DFT results

r²SCAN run on RbKF2 (space group R-3m) finished: electric field gradient (EFG) Vzz at rubidium nuclei = -2.27 ×10²¹ V/m², η of the EFG at Rb = 0.00, Rb NQCC (absolute value) = 7.32 MHz, maximum rubidium nuclear quadrupole resonance (NQR) frequency = 3.66 MHz, electric field gradient (EFG) Vzz at potassium nuclei = 0.82 ×10²¹ V/m², η of the EFG at K = 0.00
r2SCAN+rVV10 run on MnSb4SeS6 (space group C2/m) finished: electric field gradient (EFG) Vzz at manganese nuclei = -6.17 ×10²¹ V/m², η of the EFG at Mn = 0.04, Mn NQCC (absolute value) = 49.3 MHz, maximum manganese nuclear quadrupole resonance (NQR) frequency = 14.8 MHz, electric field gradient (EFG) Vzz at selenium nuclei = -31.5 ×10²¹ V/m², η of the EFG at Se = 0.15